Computed values

Q: What does DFT-r2SCAN give for Sr2Au3Sn4Ge [P-4m2, #115]?
A: The ρ × λ (worst axis) is 59.2 ×10⁻¹⁶ Ω m².

Task: estimate the DFT-HSE06 result for Rb2AgPa2Se6 [C2/m].
Answer: theoretical direct gap Eg^dir 1.11 eV